Crystal; Case; Theory; Remark; Result
a-InGaZnO (In:Ga:Zn = 1:3:2); "O atom (bonded to 1 In, 1 Ga and 2 Zn; 2.79 Å from the defect) at an O vacancy with one H 2.1 Å away (charge -1; as H on metal; the missing O was bonded to 1 In, 1 Ga and 1 Zn; the metals nearest to the vacant site are Zn at 1.5 Å, Ga at 1.6 Å, In at 2.4 Å, Ga at 3.1 Å and Zn at 3.3 Å)"; r2SCAN; "such values missed their lab check; a learned potential made the glass; the structure isn't a minimum in HSE06; metals trap two of the electrons, and in HSE06 such forms are almost never as stable as charge +1"; "electric quadrupole coupling constant C_Q of the O-17 nucleus 1.52 MHz; EFG asymmetry parameter η 0.48"
a-InGaZnO (In:Ga:Zn = 1:3:6); "O atom (bonded to 1 Ga and 3 Zn; 3.11 Å from the defect) at an O vacancy with one H 4.0 Å away (charge -1; as H on metal; the missing O was bonded to 2 Ga and 2 Zn; the metals nearest to the vacant site are Ga at 1.3 Å, Zn at 1.8 Å, Zn at 2.0 Å, Zn at 3.1 Å and Ga at 3.6 Å)"; HSE06 on r2SCAN geometries; "such values missed their lab check; a learned potential made the glass; metals trap two of the electrons, and in HSE06 such forms are almost never as stable as charge +1; includes a lasting rearrangement of the glass"; electric quadrupole coupling constant C_Q of the O-17 nucleus 2.42 MHz
amorphous ternary oxide containing indium and zinc in a mole ratio of 5 to 1; "O atom (bonded to 4 In; to 3 In without the defect; 3.33 Å from the defect) at an O vacancy (charge 0; the missing O was bonded to 2 In and 1 Zn; nearest metals Zn at 1.7 Å, In at 2.1 Å, In at 2.5 Å, Zn at 2.7 Å and In at 3.0 Å)"; r2SCAN; "such values missed their lab check; a learned potential made the glass; it may ionize in a larger cell"; "electric quadrupole coupling constant C_Q of the O-17 nucleus -2.72 MHz; EFG asymmetry parameter η 0.66"
amorphous In-Ga-Zn oxide (In:Ga:Zn = 5:1:6); "O atom (neighbours Zn at 1.90 Å (which has 3 O), Zn at 1.95 Å (4 O), Zn at 1.98 Å (4 O), Zn at 2.09 Å (4 O); 2.61 Å from the defect) at an O vacancy (charge +2; the missing O was bonded to 2 In and 2 Zn; nearest metals Zn at 2.1 Å, In at 2.2 Å, In at 2.6 Å, Zn at 2.8 Å and Zn at 3.1 Å)"; LAK on r2SCAN geometries; "such values missed their lab check; a learned potential made the glass"; "electric quadrupole coupling constant C_Q of the O-17 nucleus -2.02 MHz; EFG asymmetry parameter η 0.10"
a-InGaZnO (In:Ga:Zn = 1:4:1); "O atom (bonded to 2 Ga and 1 Zn; 3.11 Å from the defect) at interstitial H (charge -1; as a hydroxyl; nearest metals Ga at 2.4 Å, Ga at 2.7 Å, In at 2.8 Å, In at 3.0 Å and Ga at 3.1 Å)"; r2SCAN; "such values missed their lab check; a learned potential made the glass; metals trap two of the electrons, and in HSE06 such forms are almost never as stable as charge +1"; "electric quadrupole coupling constant C_Q of the O-17 nucleus 4.91 MHz; EFG asymmetry parameter η 0.49"
amorphous ternary oxide containing gallium and zinc in a mole ratio of 1 to 5; O atom (bonded to 4 Zn at 1.93 to 2.08 Å), pristine structure from quench run 4; LAK on r2SCAN geometries; "such values missed their lab check; a learned potential made the glass"; electric quadrupole coupling constant C_Q of the O-17 nucleus 3.51 MHz
a-InGaZnO (In:Ga:Zn = 2:3:1); "O atom (bonded to 2 In, 1 Ga and 1 Zn; 3.32 Å from the defect) at an O vacancy (charge +2; the missing O was bonded to 1 In, 2 Ga and 1 Zn; nearest metals In at 2.0 Å, Ga at 2.0 Å, Zn at 2.2 Å, Ga at 2.4 Å and Ga at 3.4 Å)"; HSE06 on r2SCAN geometries; "such values missed their lab check; a learned potential made the glass; includes a lasting rearrangement of the glass; the sign means little, as η is near 1"; electric quadrupole coupling constant C_Q of the O-17 nucleus -2.21 MHz
amorphous ternary oxide containing indium and zinc in a mole ratio of 2 to 1; "O atom (bonded to 2 In and 2 Zn; 3.27 Å from the defect) at an O vacancy (charge 0; the missing O was bonded to 3 In; nearest metals In at 1.6 Å, In at 2.0 Å, In at 2.4 Å, Zn at 3.1 Å and In at 3.5 Å)"; r2SCAN; "such values missed their lab check; a learned potential made the glass"; "electric quadrupole coupling constant C_Q of the O-17 nucleus -1.55 MHz; EFG asymmetry parameter η 0.44"
a-InGaZnO (In:Ga:Zn = 2:1:3); "O atom (bonded to 3 In and 1 Zn; 2.68 Å from the defect) at interstitial H (charge +1; as a hydroxyl; nearest metals Ga at 2.5 Å, In at 2.5 Å, Ga at 2.8 Å, Zn at 2.9 Å and In at 2.9 Å)"; r2SCAN; "such values missed their lab check; a learned potential made the glass"; "electric quadrupole coupling constant C_Q of the O-17 nucleus 2.21 MHz; EFG asymmetry parameter η 0.49"
a-InGaZnO (In:Ga:Zn = 1:2:1); O atom (bonded to 1 In and 2 Ga at 1.83 to 2.17 Å) (the lower in coupling of 2 such), pristine structure from quench run 5; LAK on r2SCAN geometries; "such values missed their lab check; a learned potential made the glass"; electric quadrupole coupling constant C_Q of the O-17 nucleus 4.96 MHz
amorphous ternary oxide containing gallium and zinc in a mole ratio of 1 to 2; "O atom (bonded to 1 Ga and 3 Zn; 2.77 Å from the defect) at an O vacancy holding one H (charge -1; as H on metal; the missing O was bonded to 1 Ga and 2 Zn; nearest metals Zn at 1.5 Å, Ga at 1.6 Å, Zn at 1.9 Å, Ga at 3.2 Å and Zn at 3.2 Å)"; r2SCAN; "such values missed their lab check; a learned potential made the glass; metals trap two of the electrons, and in HSE06 such forms are almost never as stable as charge +1"; "electric quadrupole coupling constant C_Q of the O-17 nucleus -3.66 MHz; EFG asymmetry parameter η 0.45"
a-InGaZnO (In:Ga:Zn = 4:1:1); "O atom (neighbours Ga at 1.86 Å (which has 4 O), In at 2.06 Å (6 O), In at 2.17 Å (6 O); 3.73 Å from the defect) at an O vacancy with one H 4.1 Å away (charge -1; as H on metal; the missing O was bonded to 3 In and 1 Ga; the metals nearest to the vacant site are In at 1.6 Å, In at 1.7 Å, In at 2.5 Å, In at 3.3 Å and In at 3.4 Å)"; LAK on r2SCAN geometries; "such values missed their lab check; a learned potential made the glass; it may ionize in a larger cell; metals trap two of the electrons, and in HSE06 such forms are almost never as stable as charge +1"; "electric quadrupole coupling constant C_Q of the O-17 nucleus 4.15 MHz; EFG asymmetry parameter η 0.30"
amorphous ternary oxide containing indium and zinc in a mole ratio of 1 to 1; "O atom (neighbours Zn at 2.01 Å (which has 4 O), Zn at 2.04 Å (4 O), In at 2.13 Å (5 O), In at 2.15 Å (5 O); 3.94 Å from the defect) at an O vacancy holding one H (charge +1; as H on metal; the missing O was bonded to 3 In; nearest metals In at 1.9 Å, In at 2.3 Å, In at 2.6 Å, Zn at 3.3 Å and Zn at 3.3 Å)"; LAK on r2SCAN geometries; "such values missed their lab check; a learned potential made the glass; includes a lasting rearrangement of the glass"; "electric quadrupole coupling constant C_Q of the O-17 nucleus 2.97 MHz; EFG asymmetry parameter η 0.52"
amorphous In-Ga oxide (In:Ga = 1:5); "O atom (bonded to 1 In and 2 Ga; 3.15 Å from the defect) at an O vacancy (charge +2; the missing O was bonded to 1 In and 2 Ga; nearest metals Ga at 2.1 Å, In at 2.3 Å, Ga at 3.1 Å, Ga at 3.5 Å and In at 3.6 Å)"; HSE06 on r2SCAN geometries; "such values missed their lab check; a learned potential made the glass; the sign means little, as η is near 1"; electric quadrupole coupling constant C_Q of the O-17 nucleus 5.75 MHz
amorphous In-Ga oxide (In:Ga = 1:1); "O atom (bonded to 2 In and 1 Ga; 3.85 Å from the defect) at an O vacancy (charge +2; the missing O was bonded to 2 In and 2 Ga; nearest metals Ga at 2.0 Å, Ga at 2.1 Å, In at 2.4 Å, In at 2.5 Å and Ga at 3.2 Å)"; HSE06 on r2SCAN geometries; "such values missed their lab check; a learned potential made the glass"; electric quadrupole coupling constant C_Q of the O-17 nucleus 5.12 MHz
a-InGaZnO (In:Ga:Zn = 2:1:2); "O atom (bonded to 2 In and 1 Ga; 2.74 Å from the defect) at an O vacancy holding two H (charge 0; as two H on metals; the missing O was bonded to 3 In and 1 Zn; nearest metals In at 2.0 Å, Zn at 2.1 Å, In at 2.2 Å, In at 2.3 Å and Zn at 3.6 Å)"; r2SCAN; "such values missed their lab check; a learned potential made the glass"; "electric quadrupole coupling constant C_Q of the O-17 nucleus 3.43 MHz; EFG asymmetry parameter η 0.66"
amorphous ternary oxide containing gallium and zinc in a mole ratio of 2 to 1; "O atom (bonded to 3 Ga; 3.51 Å from the defect) at an O vacancy (charge 0; the missing O was bonded to 3 Ga; nearest metals Ga at 1.4 Å, Ga at 1.9 Å, Ga at 2.7 Å, Zn at 3.2 Å and Ga at 3.5 Å)"; r2SCAN; "such values missed their lab check; a learned potential made the glass"; "electric quadrupole coupling constant C_Q of the O-17 nucleus 4.20 MHz; EFG asymmetry parameter η 0.62"
amorphous In-Ga-Zn oxide (In:Ga:Zn = 1:1:2); O atom (bonded to 1 In, 1 Ga and 2 Zn at 1.85 to 2.23 Å), defect-free, quenched sample 7; LAK on r2SCAN geometries; "such values missed their lab check; a learned potential made the glass"; electric quadrupole coupling constant C_Q of the O-17 nucleus -3.00 MHz
amorphous ternary oxide containing gallium and zinc in a mole ratio of 1 to 1; "O atom (bonded to 1 Ga and 3 Zn; to 4 Zn without the defect; 3.56 Å from the defect) at an O vacancy (charge +2; the missing O was bonded to 1 Ga and 2 Zn; nearest metals Zn at 1.9 Å, Ga at 2.4 Å, Zn at 2.4 Å, Ga at 2.7 Å and Zn at 2.8 Å)"; HSE06 on r2SCAN geometries; "such values missed their lab check; a learned potential made the glass"; electric quadrupole coupling constant C_Q of the O-17 nucleus 3.40 MHz
amorphous ternary oxide containing indium and gallium in a mole ratio of 2 to 1; O atom (bonded to 3 In and 1 Ga at 1.83 to 2.26 Å) (the lower in coupling of 2 such), pristine structure from quench run 3; LAK on r2SCAN geometries; "such values missed their lab check; a learned potential made the glass"; electric quadrupole coupling constant C_Q of the O-17 nucleus -3.27 MHz
a-InGaZnO (In:Ga:Zn = 5:1:3); "O atom (bonded to 1 In, 1 Ga and 1 Zn; 2.64 Å from the defect) at an O vacancy holding one H (charge -1; as H on metal; the missing O was bonded to 4 In; nearest metals In at 1.7 Å, In at 1.8 Å, In at 2.2 Å, In at 2.4 Å and Zn at 3.2 Å)"; LAK on r2SCAN geometries; "such values missed their lab check; a learned potential made the glass; it may ionize in a larger cell; metals trap two of the electrons, and in HSE06 such forms are almost never as stable as charge +1; the sign means little, as η is near 1"; electric quadrupole coupling constant C_Q of the O-17 nucleus -4.34 MHz
a-InGaZnO (In:Ga:Zn = 3:2:1); "O atom (bonded to 3 In and 1 Ga; 2.80 Å from the defect) at an O vacancy holding one H (charge +1; as H on metal; the missing O was bonded to 2 In and 2 Ga; nearest metals Ga at 1.8 Å, Ga at 2.1 Å, In at 2.5 Å, In at 2.6 Å and In at 3.6 Å)"; r2SCAN; "such values missed their lab check; a learned potential made the glass; the sign means little, as η is near 1"; "electric quadrupole coupling constant C_Q of the O-17 nucleus -1.62 MHz; EFG asymmetry parameter η 0.97"
amorphous ternary oxide containing indium and gallium in a mole ratio of 1 to 2; O atom (bonded to 3 Ga at 1.88 to 1.92 Å), pristine structure from quench run 5; r2SCAN with semicore states; "such values missed their lab check; a learned potential made the glass"; electric quadrupole coupling constant C_Q of the O-17 nucleus 7.17 MHz
amorphous In-Zn oxide (In:Zn = 1:5); "O atom (bonded to 4 Zn; 2.97 Å from the defect) at an O vacancy holding two H (charge +2; as one H on metal and a hydroxyl; the missing O was bonded to 2 In and 2 Zn; nearest metals Zn at 1.8 Å, In at 2.4 Å, In at 2.4 Å, Zn at 2.8 Å and Zn at 3.6 Å)"; HSE06 on r2SCAN geometries; "such values missed their lab check; a learned potential made the glass"; electric quadrupole coupling constant C_Q of the O-17 nucleus 1.87 MHz